DFT results

| Crystal | Symmetry | Case | Method | Result |
|---|---|---|---|---|
| AlAsGaP | Pm | 3 + 3 superlattice | DFT (PBEsol) | crystallographic density Dx 3.916 g/cm³; average nearest-neighbor distance 2.390 angstrom; lattice constant a 6.454 angstrom; cell parameter along the b axis 11.78 angstrom; cell length c 6.780 angstrom; β (conventional cell) 90.01 ° |
| HfO8Sn2Zr | C222 | - | DFT (PBEsol) | crystallographic density Dx 6.283 g/cm³; average nearest-neighbor distance 2.051 angstrom; lattice constant a 5.597 angstrom; cell parameter along the b axis 10.72 angstrom; cell length c 5.597 angstrom; mean separation ⟨d⟩ between tin and its 6 closest neighbors 2.071 angstrom |